monoclinic Ag1 Cu1 Ga2 S2 Te2 [C2]; optPBE-vdW (remark: doubtful: the gap is so narrow that the bands may be inverted); effective mass of electrons: 0.05 mₑ
LiSr2AgP2 [P-6m2]; DFT-HSE06; effective mass of electrons: 0.40 mₑ
tetragonal Al2 Ga1 N4 Sc1 [P-42m]; SCAN; effective mass of electrons: 0.31 mₑ
Sr3BiBr3 [Pm-3m]; r²SCAN+SOC; effective mass of electrons: 0.41 mₑ